Computed values

Crystal & Space group & Case & Theory & Result \\
\hline
PrCo2B2 & I4/mmm & (101) surface, 9.9 Å film & DFT (PBEsol) & mean nearest-neighbor separation 2.119 Å; extent of the slab's atomic coordinates along the surface normal 8.692 Å; shortest nearest-neighbor distance 1.883 Å \\
ordered Ga$_{0.5}$Al$_{0.5}$As$_{0.25}$Sb$_{0.75}$ & Pm, #6 & point defect S$_\text{As}$ (next to 1 Al and 3 Ga), 1/4 substitution & r2SCAN+D3(BJ)-ATM & calculated largest gap near E$_F$ 0.408 eV; calculated energy of the lowest unoccupied state relative to the highest occupied state 0.000 eV \\
ZnAgAuPt & P4mm, #99 & - & PET-MAD-S 1.6 (machine-learned potential) & bulk modulus K 125 GPa \\
ordered GaSe$_{0.5}$S$_{0.5}$ & - & point defect Se$_\text{Ga}^{×}$ (next to 1 Ga, 1 S and 2 Se) in a sheet, 32-atom host supercell & PBEsol+D3 & calculated largest gap near E$_F$ 0.871 eV; calculated energy of the lowest unoccupied state relative to the highest occupied state 0.313 eV \\